At the HSE06 level, orthorhombic Ag$_2$MgSiS$_4$ (No. 31) shows a theoretical band gap E$_g$ of 2.84 eV.
At the SevenNet-l3i5 (machine-learned potential) level, cubic Zr$_3$Mo$_5$ (No. 229) shows a lowest zone-center optical phonon frequency (negative if imaginary) of 91.25 cm-1.
According to GGA-PBEsol, trigonal TiSi$_3$NbC$_5$ (No. 156) ([0001] axis strained uniaxially by +1%) has a V/N of 11.6 A^3/atom.
At the SevenNet-l3i5 (machine-learned potential) level, hexagonal Pd$_2$Pb (No. 194) (-1% (0001) biaxial strain) shows a strain energy per atom of 2.401 meV per atom and a ⟨σ$_∥$⟩ (tension positive) of -2.119 GPa.
At the TASK level, Y2SnTe4 (Cm) (at 1 GPa) (remark: doubtful) shows an electron effective mass of 0.43 m0.
According to WC, L12 VPd$_3$ (up-up-down-down spin configuration) has an average DOS within approximately ±0.4 eV of the Fermi level of 1.196 states/eV per atom, a maximum site-projected spin moment of 1.164 μB and a ΔE vs. the state converged from a ferromagnetic initial guess of 85.31 meV per V atom.
According to LDA, hexagonal SiSe (No. 186) has a V/N of 24.5 A^3/atom.
According to GGA-PBEsol, orthorhombic Ni$_2$BiSbO$_8$ (No. 71) (at the lattice parameters of Fe$_2$BiSbO$_8$) (remark: doubtful) has a maximum site-projected spin moment of 0.284 μB.